Simulation summary

With TM, we obtain for a neutral Cu-on-Al antisite in ZrCuAl (P31m) (27-atom cell) a DOS within ~0.4 eV of EF of 0.568 states/eV per atom.